First-principles data

harmonic transition-state theory on RPBE//rev-vdW-DF2 run on elementary step cyclo[C(CH(CH3)2)CHCHC(CH2)CHCH]* + O* -> cyclo[C(C(CH3)2)CHCHC(CH2)CHCH]* + OH* on the Ru(0001) surface finished: log10 of the forward rate constant in s⁻¹ (200 °C, per site at unit coverages) = -3.1, log10 of the forward rate constant in s⁻¹ (300 °C, per site at unit coverages) = -0.2, log10 of the forward rate constant in s⁻¹ (400 °C, per site at unit coverages) = 1.8, log10 of the backward rate constant in s⁻¹ (300 °C, per site at unit coverages) = 6.7
harmonic transition-state theory on optB88-vdW//rev-vdW-DF2 run on reaction Mo(CH2CHCH2)(Cp)* → Mo(Cp)* + CH2CHCH2* on Mo(111) (remark: the same calculation in rev-vdW-DF2 missed its lab check on barriers; the barrier may be too low, as DFT didn't follow the whole path) finished: log10 of the forward rate constant in s⁻¹ (200 °C) = 10.0, log10 of the forward rate constant in s⁻¹ (300 °C) = 10.5, log10 of the forward rate constant in s⁻¹ (400 °C) = 10.9, log10 of the backward rate constant in s⁻¹ (300 °C, per site at unit coverages) = 4.4